With GW (G0W0 from HSE06), we obtain for TlNbF8 in Amm2 a calculated energy gap of 4.67 eV.